Calculated properties

Within r²SCAN, HfCu4Zn8 (I4/mmm) is found to have a Cu–Cu nearest-neighbor distance of 2.43 Å, a Cu–Zn nearest-neighbor distance of 2.47 Å and a Hf–Zn nearest-neighbor distance of 2.94 Å.
Rb6TeI2Br2 (C2/m) was studied in r2SCAN+rVV10, where its Rb–Br nearest-neighbor distance equals 3.40 Å, its Rb–Te nearest-neighbor distance equals 3.44 Å and its Rb–I nearest-neighbor distance equals 3.65 Å.
sodium iridium cadmium hydride (NaIrCdH6) (F-43m) was studied in r²SCAN, where its stiffness coefficient c11 equals 100 GPa, its stiffness coefficient c12 equals 40.6 GPa and its stiffness coefficient c44 equals 30.0 GPa.
bismuth aluminum oxide (Bi5Al2O12) (C2/m) was studied in r²SCAN, where its stiffness coefficient c46 equals 5.0 GPa.
Within r2SCAN+rVV10, ytterbium bismuth bromide (YbBiBr6) (R3) is found to have an electron effective mass of 23.00 m0.
Within r²SCAN, intermetallic TaFeCo2 (P4/mmm) is found to have an unsigned on-site spin magnetic moment (Ta, w/ SOC) of 0.34 Bohr magnetons, an unsigned on-site spin magnetic moment (Fe, w/ SOC) of 2.34 Bohr magnetons, an unsigned on-site spin magnetic moment (Co, w/ SOC) of 0.66 Bohr magnetons and a total spin moment (SOC included) of 2.88 μB per formula unit.
Hf2As2TeS (Imm2) was studied in r²SCAN, where its N(EF) equals 0.083 per eV per atom.
Within r²SCAN, intermetallic BaPd4Bi2 (I4/mcm) is found to have a (ρλ)_max (worst transport axis) of 20.9 ×10⁻¹⁶ Ω m².